Calculated properties

With r2SCAN, we obtain for substitutional Si on the B site (Si_B) in a sheet of BSe (1 out of 32) a ΔE_sub of 2.43 eV.
Calculations on substitutional Sn on the As site (Sn_As) in Pd₂CaPAs (space group I4mm, #107) (1 out of 9) with PBEsol yield a near-Fermi-level density of states (DOS, window half-width ≈ 0.4 eV) of 0.405 states/eV per atom.
Calculations on the (100) facet of LiNa₂PSe₄ (space group I4̄, #82) (10.7 Å thin film) with HSE06 yield an E_vac − E_VBM of 6.12 eV.
Calculations on substitutional vanadium on the Ge site in orthorhombic CuGeO₃ (1 out of 8) with HISS (remark: not the ground state) yield a theoretical energy separation between the highest filled and lowest empty states of 3.542 eV, a total spin moment m_s of the cell of 9 μ_B and a highest spin moment of any atom of 0.802 μ_B.
With PBEsol, we obtain for neutral antisite Li on the Y sublattice (Li_Y) in scheelite YLiF₄ (24-atom simulation cell) (remark: doubtful: the cell, or its vacuum, may be too small for this result) a theoretical max. energy gap near E_F of 7.733 eV and a theoretical energy separation between the highest filled and lowest empty states of 0.000 eV. In the lab, undoped YLiF4 (scheelite, I41/a) shows a band gap of 10.0 eV.
Calculations on substitutional Ca on the Ag site (Ca_Ag) in CdAg₂SiS₂Se₂ (space group C2, #5) (1 out of 8) with r2SCAN yield a lattice parameter a of 13.05 angstrom, a b-axis length of 5.775 angstrom, a lattice parameter c of 5.745 angstrom, an average distance from the dopant site to its 4 nearest neighbors of 2.765 angstrom and a ΔV_atom/V_atom of 2.664 %.
With HISS, we obtain for In₃PtIr₂Mg₃ (space group P6̄2m, #189) a near-Fermi-level density of states (DOS, window half-width ≈ 0.4 eV) of 0.321 states/eV per atom.
Calculations on CoNb₂ (space group I4/mcm, #140) with r2SCAN+rVV10 yield a near-Fermi-level density of states (DOS, window half-width ≈ 0.2 eV) of 0.851 states/eV per atom.
Calculations on the (101̄0) facet of IrLiF₆ (space group R3̄, #148) (4.5 Å thin film) with PBEsol yield a WF of 7.43 eV.
With GAM, we obtain for the (100) facet of GaInNSb (space group Pmn2₁, #31) (9.6 Å thin film) an electron affinity (EA) of 4.23 eV.
With r2SCAN, we obtain for the (001) facet of Co₄HfGe₆ (space group I4̄2m, #121) (4.3 Å thin film) a theoretical bandgap of 0.00 eV.
With WC, we obtain for the (001) facet of Sn₄Zn (space group Ccce, #68) (9.8 Å thin film) (remark: doubtful: it includes the strain energy of another functional's geometry) a specific surface energy of 0.62 J m⁻².
With HSE06, we obtain for Zr₂BiNaO₆ (space group C2/m, #12) a theoretical max. energy gap near E_F of 4.298 eV and a theoretical energy separation between the highest filled and lowest empty states of 4.298 eV.
With PBEsol, we obtain for the (010) facet of Al₂GaN₃ (space group Cc, #9) (4.7 Å thin film) an E_vac − E_VBM of 5.36 eV.
With r2SCAN, we obtain for Ag8Ge (space group I4/mmm) an E_form of 0.06 eV per atom.
With optPBE-vdW, we obtain for CuGaGe3 (space group P3121) (remark: doubtful: it includes the strain energy of another functional's geometry) an alloy formation enthalpy from the P3121 parent compounds CuGe₄ and CuGa₄ of -1.459 meV/atom.
Calculations on neutral antisite S on the Se sublattice (S_Se) in Zn₂MgS₂Se (space group Cm, #8) (36-atom simulation cell) with evGW0@r2SCAN yield a theoretical max. energy gap near E_F of 3.698 eV and a theoretical energy separation between the highest filled and lowest empty states of 3.698 eV.
Calculations on substitutional Sb on the Se site (Sb_Se) (site 4 of 4) in Zr₃S₂Se₄ (space group P3m1, #156) (1 out of 16) with rVV10 yield a ΔE_sub of 2.30 eV.
Calculations on GaInAg₂Ca₄ (space group R3̄m, #166) with PET-MAD-S 1.6 (machine-learned potential) yield an atomic volume of 25.7 A^3/atom.
With HSE06, we obtain for W4Mn5Cr3Ge2Si2 (space group Fmm2) (remark: doubtful: it includes the strain energy of another functional's geometry) an E_form of 0.67 eV per atom.
Calculations on Ni₂SrF₆ (space group C2/m, #12) with PBEsol yield a strong-absorption onset (α = 10 μm⁻¹) of 5.010 eV, a R(589 nm) of 4.121 %, a 589 nm refractive index of 1.501, an extinction coefficient κ (λ = 589 nm) of 0.084, a 193 nm refractive index of 1.643 and an extinction coefficient κ (λ = 193 nm) of 0.282.
With HSE03, we obtain for the (10-10) surface of La3Bi2Se (space group P-3m1) (11.7 Å film) (remark: doubtful: it includes the strain energy of another functional's geometry) a specific surface energy of 1.24 J m⁻².
With HSE06, we obtain for the (101̄0) facet of Sn₃Pt₂Sc₃ (space group P6̄2m, #189) (6.4 Å thin film) (remark: doubtful: it includes the strain energy of another functional's geometry) a specific surface energy of 1.47 J m⁻².
With SevenNet-0 (machine-learned potential), we obtain for the (10-10) surface of MgYTl (space group P-62m) (12.9 Å film) a specific surface energy of 0.81 J m⁻².
With r2SCAN+rVV10, we obtain for the (110) facet of CoIr₈ (space group I4/mmm, #139) (11.4 Å thin film) a near-Fermi-level density of states (DOS, window half-width ≈ 0.2 eV) of 1.077 states/eV per atom.
With r2SCAN+D4, we obtain for a 2D sheet of Ca₂SCl₂ (space group R3̄m, #166) (2-layer) an electron affinity (EA) of 3.17 eV.
With r2SCAN, we obtain for a neutral native La interstitial (Laᵢ) in La₂CaTe₃ (space group P3̄m1, #164) (24-atom simulation cell) a near-Fermi-level density of states (DOS, window half-width ≈ 0.4 eV) of 0.564 states/eV per atom.
With LDA, we obtain for a (010)-oriented film of SnIn₅Au₃ (~14 Å thick ({110} of the parent cubic lattice), outermost In replaced by Ag) a WF of 4.52 eV.
Calculations on the (001) facet of AlAg₂ (space group C2/c, #15) (11.5 Å thin film) with r2SCAN+rVV10 yield a specific surface energy of 1.12 J m⁻².
With MS-B86bl, we obtain for substitutional Sb on the Si site (Sb_Si) in AlSc₂Si₂ (space group C2/m, #12) (1 out of 12) a near-Fermi-level density of states (DOS, window half-width ≈ 0.4 eV) of 0.427 states/eV per atom.
With MACE-MPA-0 (machine-learned potential), we obtain for substitutional Al on the Ga site (Al_Ga) in GaZnAg (space group P3m1, #156) (1 out of 9) a ΔE_sub of 0.00 eV.
With PBEsol, we obtain for the (112̄0) facet of SnTa₄C₂As (space group P6̄m2, #187) (6.5 Å thin film) a specific surface energy of 2.44 J m⁻².